Within PBEsol on r²SCAN geometries, Ta diffusing by the vacancy mechanism in TiSi₂ (space group Cmcm) (on the Ti site, paired with a V_Ti, axes a < c < b) (remark: not checked against measurements; an upper bound; activation energies built on it missed their lab check) is found to have an Em along [100] of 5.69 eV, an upper limit of the migration energy within the (010) plane of 5.74 eV, an upper limit on the migration energy for diffusion in all three dimensions of 7.63 eV and an E_saddle,max (solute hops) − E_min (solute–vacancy pair) of 4.48 eV.
Within r²SCAN+rVV10, the reaction Na-O + NH3 → Na-NH2 + H-O of one molecule with one Na-O bond in Na₂Si₂O₅ in the amorphous state (at one 2.27 Å bond picked for a low transition state, with the attacked Na bonded to 4 O, and the leaving O to 1 Si and 3 Na at angles of 88°, 120° and 139° to the bond, at the transition state) (remark: a learned potential made the glass; other bonds change too; a higher saddle may lie on the way) is found to have a r(Na_attacked–O_leaving) of 3.78 Å, a distance between the attacked Na and the N of the molecule of 2.38 Å, a separation of the migrating hydrogen from the molecule-derived nitrogen of 2.80 Å and a leaving O–transferred H separation of 0.97 Å.
A Si atom (bonded to O and 3 C) of intact adsorbed SiMe3(OMe) on fluorinated monoclinic HfO₂(-111) with a surface F density of 18.3 × 10¹⁴ cm⁻² (at a coverage of 0.76/nm²) was studied in HSE06 ΔSCF on r²SCAN+rVV10 geometries (remark: not checked against measurements; the surface is metastable, as it has a lower form; a bond of the surface opens), where its core-level Si 2p3/2 binding-energy shift (relative to Si bonded to O and 3 C in gaseous SiMe3(OMe)) equals 1.88 eV.
a free-standing (001) film of 6 cation layers cut from brookite (Pbca) TiO2 (indexed on a 9.2 × 5.4 × 5.1 Å cell, with 1 × (O replaced by 2 Cl) on each face per 50 Å² cell) was studied in r²SCAN+rVV10 (remark: not checked against measurements), where its average bond length of surface Cl bonded to 1 cation equals 2.20 Å, its average partial charge (Bader) on surface Cl attached to 1 cation equals -0.55 e, its ⟨dM–O⟩ for surface μ_2-O equals 1.80 Å, its mean QTAIM charge of surface O with 2 nearest-neighbour cations equals -1.08 e, its ⟨dM–O⟩ for surface μ_3-O equals 1.96 Å and its mean QTAIM charge of surface O with 3 nearest-neighbour cations equals -1.19 e.
Within LAK on r²SCAN geometries, an O atom (bonded to 3 In and 1 Ga; 2.66 Å from the defect) at interstitial H (charge +1; as a hydroxyl; nearest metals Ga at 2.2 Å, In at 2.6 Å, In at 2.6 Å, In at 2.7 Å and In at 2.7 Å) in amorphous In-Ga oxide (In:Ga = 3:1) (remark: such values missed their lab check; a learned potential made the glass) is found to have a ¹⁷O quadrupolar coupling constant C_Q of 2.63 MHz.
Within GGA-PBEsol, the band of the C-C stretch of CH3 bonded to C (mixed with the C-C stretch of CH2 bonded to C and Si; one mode per cell) at the reacting site after the step O-H* + Si(nPr)Cl3 → O-Si(nPr)Cl2* + HCl on SiO₂ (amorphous, surface OH: 4.1 nm⁻²) (1.5 nm² per periodic cell) (remark: not checked against measurements; one small patch, and a learned potential made the glass; the product may have lower forms) is found to have an integrated IR absorption intensity per cell, polarised along the surface normal of 0.3 km/mol.
An O atom (in C2F3O2; bonded to C; accepting an H bond from O) of the adsorbed product of the step OH* + CF3COOH → O2CCF3* + H2O on hydroxylated rutile SnO₂(110) with terminal OH groups at 4.7 per nm² and bridging OH groups at 4.7 per nm² (at a coverage of 0.78/nm²) was studied in r²SCAN ΔSCF on r²SCAN+rVV10 geometries (remark: not checked against measurements; the product may have lower forms), where its O 1s core-level shift (CLS) from the line of O bound to C in gas-phase CF₃COOH equals -2.06 eV, its initial-state contribution to the oxygen 1s chemical shift from oxygen bonded to carbon in CF₃COOH vapour equals -0.36 eV and its core-hole screening part of the O 1s CLS relative to O bonded to C in an isolated CF₃COOH molecule equals -1.70 eV.
Cr_{Y} in YAG (Al₅Y₃O₁₂) (space group Ia-3d) was studied in r²SCAN with HSE06 band edges (remark: such peaks were too low in GaN; this method missed its lab check on levels), where its emission peak energy for radiative hole capture in charge state -1 equals 2.80 eV.
Within BEEF-vdW on rev-vdW-DF2 geometries, an ordered monolayer of the carboxylic acid C7H6O2 (R-COOH → RCOO* + ½ H2, R = phenyl) on (0001) face of bare titanium (3.85 × 10¹⁴ molecules/cm², 2 per cell) (remark: not checked against measurements; r2SCAN+rVV10's magnetism here may be an artefact; a carboxylate has bent over, and binds through its carbon too; without spin, though the layer may be magnetic) is found to have a SAM formation energy per molecule vs the unfunctionalized surface and gas-phase precursor (negative if exothermic) of -4.50 eV.
Within HSE06 hybrid DFT, the N_O substitutional defect near the Al₂O₃/Al₀.₂₅Ga₀.₇₅N(0001) interface (amorphous Al₂O₃ on Al₀.₂₅Ga₀.₇₅N(000-1) (N face), interface no. 2, 2.9 Å from the interface into the Al₂O₃, site with 3 Al nearest neighbours) (remark: one site in one model; shallow levels aren't counted; includes a wider rearrangement of the stack; a more oxidized form may be more stable; its depth differs with its charge) is found to have a thermodynamically stable charge state for EF at the Al₀.₂₅Ga₀.₇₅N valence band maximum of 3 e and a stable charge state at the CBM of Al₀.₂₅Ga₀.₇₅N of -1 e.
Within HSE06 hybrid DFT, the Naᵢ–Au_{Si} center in Si (most stable geometry for each charge state) is found to have a formation energy relative to the unstrained crystal at -1.5% hydrostatic volume strain, charge -1, Fermi energy at the valence band edge of 160 meV, a formation energy relative to the unstrained crystal at +1.5% hydrostatic volume strain, charge -1, Fermi energy at the valence band edge of -157 meV, a change in defect formation energy at -2% biaxial strain in the (001) plane, most favorable orientation, charge state -1, Fermi level at the VBM of 111 meV, a change in defect formation energy at -1% strain under uniaxial stress along [110] for charge state -1, most favorable orientation, Fermi level at the VBM of -70 meV and a change in defect formation energy at +1% strain under uniaxial stress along [110] for charge state -1, most favorable orientation, Fermi level at the VBM of -135 meV.
the dissociation of adsorbed N2H4 into adsorbed NH2NH and H on C6H6-precovered Mo(321) (1.2 C6H6 per nm²) (1.67 nm² cell) was studied in harmonic transition-state theory on RPBE//rev-vdW-DF2, where its log10(kf/s⁻¹) at 200 °C equals 8.5, its log10(kf/s⁻¹) at 300 °C equals 9.3, its log10(kf/s⁻¹) at 400 °C equals 9.8 and its base-10 logarithm of the per-site reverse rate constant in s⁻¹ at 300 °C and unit coverages equals -1.8.
The band of the bend of CH bonded to two C and two Co (the lower in wavenumber of 2 such; one mode per cell) at the reacting site after the step aniline → NHPh* + H* (aniline dissociates at a bond to H) on bare Co(0001) (0.8 nm² cell) was studied in r²SCAN+rVV10 (remark: not checked against measurements; the product may have lower forms), where its integrated IR absorption intensity per cell, polarised along the surface normal equals 0.6 km/mol.
Hf_{Al} in AlSb (defect charge of +1) was studied in GGA-PBEsol, where its d(Hf–Sb) for the 4 closest Sb atoms equals 2.77 Å and its radial force constant kr between Hf and each of its 4 nearest Sb neighbours equals 7.1 eV/Å².
Re diffusing by the vacancy mechanism in AlIr (space group Pm-3m) (substituting for Ir, as a complex with a vacant Ir site) was studied in RPBE on r²SCAN geometries (remark: not checked against measurements; an upper bound; activation energies built on it missed their lab check), where its Em (3D) equals 5.15 eV and its E_saddle,max (solute hops) − E_min (solute–vacancy pair) equals 4.91 eV.
Within rev-vdW-DF2, the reaction Al(N(CH3)2)2(iPr-amd)* → Al(N(CH3)2)(iPr-amd)* + N(CH3)2* on Al-terminated Ni2Al3(10-11) (iPr-amd: N,N'-diisopropylacetamidinate) is found to have a length of the breaking Al-N bond in the transition state of 3.06 Å, an absolute value of the transition-state imaginary frequency, frozen slab of 112 cm-1, a total net Bader charge of the adsorbed species in the TS geometry of -1.16 e and a zero-point energy correction to the forward activation energy of -0.05 eV.